Simulation summary

We ran r2SCAN meta-GGA on Ti2AlC in P63/mmc (MAX-phase structure, in tension along [10-10], other stresses relaxed) and found that its Young's modulus (at small strain) is 303 GPa.

We ran r2SCAN+rVV10 on WS2 in P63/mmc (2H polytype, in tension along [0001], other stresses relaxed) and found that its Young's modulus (at small strain) is 50 GPa.

We ran r2SCAN meta-GGA on tetragonal NbP (niobium monophosphide) in I4_1md (structure type NbAs, tensile axis ∥ [001], other σ_ij = 0) and found that its Young's modulus (at small strain) is 219 GPa.